Calculated properties

- SrCaAl4O8 (strontium calcium aluminum oxide) (P2_1): the RPA on formation and cohesion (on r2SCAN's orbitals) formation energy in the random phase approximation -3.38 eV per atom, cohesive energy E_coh from ACFDT-RPA 5.93 eV per atom
- NdTh (R-3m): r²SCAN B_0 44 GPa
- SrZrB2O6(01-12) surface (R-3): r²SCAN surface energy σ 0.7 J/m²
- Ti7Ni3 (P4/mmm), (110) surface, no spin: r²SCAN work function φ 4.0 eV
- B2 calcium telluride: r²SCAN formation energy from the elements -1.6 eV per atom; vs experimental value: CaTe (Fm-3m): formation enthalpy -63 kcal/mol, or -1.37 eV/atom
- Y-Mg-In compound YMgIn (P-62m): r2SCAN+rVV10 cell volume per atom 25 Å3/atom
- InSbS4 (I-4): r²SCAN formation energy from the elements -0.3 eV per atom
- Ba3AsP2 (P-62m): r2SCAN+rVV10 formation energy from the elements -1.2 eV per atom